cubic Dy2O3, nitrogen-on-oxygen substitution | DD-RSH-CAM | nearest-neighbour N–O distance, charge state +5 1.22 angstrom | N displacement from the ideal lattice site, charge state +5 2.22 angstrom | nearest-neighbour N–O distance, charge state +4 1.32 angstrom | N displacement from the ideal lattice site, charge state +4 2.18 angstrom
zircon-type ZrSiO4, nitrogen-on-oxygen substitution | DD-RSH-CAM | nearest-neighbour N–O distance, charge state +5 1.16 angstrom | N displacement from the ideal lattice site, charge state +5 1.72 angstrom | nearest-neighbour N–O distance, charge state +4 1.13 angstrom | N displacement from the ideal lattice site, charge state +4 1.31 angstrom | nearest-neighbour N–Si distance, charge state 0 1.72 angstrom | N displacement from the ideal lattice site, charge state 0 0.01 angstrom